1. triclinic TiSiC2 (P1, no. 1), neutral Si vacancy defect (site 2 of 4), 48-atom host supercell: PBE (remark: doubtful: the moment doesn't fit the electron count, so bands are partly filled on this k-mesh) net μ_spin per cell 1.343 μ_B, largest local spin magnetic moment μ_spin 0.384 μ_B